Calculated properties

| crystal | case | method | remark | Si-B Wiberg bond order (bond to the leaving group) | intrinsic atomic orbital charge on the central Si [e] | intrinsic atomic orbital charge on the leaving B [e] |
|---|---|---|---|---|---|---|
| fourth transition state in the aqueous oxidation of the Si-B bond of SiH2(OH)-BH3⁻ (a cluster model of boron-doped silicon) by H2SO5 | 3 further explicit waters, etchant at 1 mol/L, its parts already together, multistep oxidation; at this point: B-O forms, Si-B breaks, O-O breaks and 2 H transfers | ωB97M-V/SMD//B3LYP-D4 | probably too high, as this functional overestimates saddles with a long O-O bond | 0.18 | 1.30 | -0.36 |